formula & symmetry & case & functional & remark & result \\
\hline
BaAlGeF & P4/nmm, no. 129 & - & SG4 & - & average volume per atom 21 Å3/atom \\
NbAl4 intermetallic & I4/m, no. 87 & - & DFT-LDA & - & electronic DOS in a window of about ±0.2 eV centered on the Fermi energy 0.542 states/eV per atom \\
FeNi5 intermetallic & P4/mmm, no. 123 & ε_biax = +3% in the (001) plane, all other strains zero & PET-OMat-S (machine-learned potential) & - & energy relative to the unstrained structure 22.85 meV atom⁻¹; half-trace of the in-plane stress tensor (compression negative) 10.54 GPa \\
YCu2Sc2Te2O4 & I4/mmm, no. 139 & same cell size and shape as YCu2Bi2Te2O4 & SG4 & - & calculated band gap Eg 0.0 eV \\
In3GaP3As & Cm & on the lattice of In3GaP3Sb & r²SCAN & - & nearest-neighbor distance averaged over all atoms 2.525 Å; mean distance between the arsenic site and the 4 closest atoms 2.642 Å \\
yttrium scandium telluride (YScTe4) & C2/c, no. 15 & - & r²SCAN & - & formation enthalpy -1.3 eV/atom \\
Ru4Co3 intermetallic & I4/mmm, no. 139 & - & PET-OMat-S (machine-learned potential) & - & formation enthalpy 0.2 eV/atom \\
Mg2ZrPbO6 & R3 & +3% biaxial strain in the (0001) plane & SCAN & - & average volume per atom 12 Å3/atom \\
CoPt5 intermetallic & P4/mmm, no. 123 & - & PBEsol+SOC & - & electronic DOS in a window of about ±0.2 eV centered on the Fermi energy 1.370 states/eV per atom; largest local spin magnetic moment μ_spin 1.888 Bohr magnetons; maximum on-site orbital magnetic moment (absolute value) 0.058 Bohr magnetons \\
copper bismuth oxide (Cu3BiO4) & P63/mmc, no. 194 & - & rev-vdW-DF2 & - & electronic DOS in a window of about ±0.4 eV centered on the Fermi energy 0.783 states/eV per atom; largest local spin magnetic moment μ_spin 0.343 Bohr magnetons \\
CaLaIrZn intermetallic & Amm2, no. 38 & under uniaxial strain of -2.25% in the [001] direction, other dimensions fixed & r²SCAN & - & calculated band gap Eg 0.0 eV \\
Rb2KNaCu2P2 & Pm, no. 6 & - & r²SCAN & - & average electron effective mass 0.49 mₑ \\
Pt10CoNi intermetallic & P2/m, no. 10 & - & r²SCAN & not the ground state & formation enthalpy 0.0 eV/atom \\
Sc4SeSTe4 & Pm, no. 6 & - & PET-OMAD-S+D3(BJ) (machine-learned potential) & - & average volume per atom 25 Å3/atom \\
1T-vanadium disulfide & - & under 1.5 GPa pressure & r2SCAN+D3(BJ) & - & electronic DOS in a window of about ±0.2 eV centered on the Fermi energy 0.710 states/eV per atom; mean Fermi speed 3.223 10⁵ m/s \\
magnesium molybdenum selenide (MgMo5Se8) & F-43m, no. 216 & - & vdW-DF3-opt1 & - & formation enthalpy -0.3 eV/atom \\